According to r²SCAN, LaP2 in P21/c has a distance to the next valence band of 0.54 eV.
At the r2SCAN+rVV10 level, C₁₁H₁₂N₂OS in P1̄, No. 2 shows a distance to the next valence band of 0.04 eV.
According to r2SCAN+rVV10, LaAuSnTe₃ in P2₁/m, No. 11 has a distance to the next valence band of 0.29 eV.
At the r²SCAN level, LiTl3F4 in Pmn21 shows a distance to the next valence band of 0.09 eV.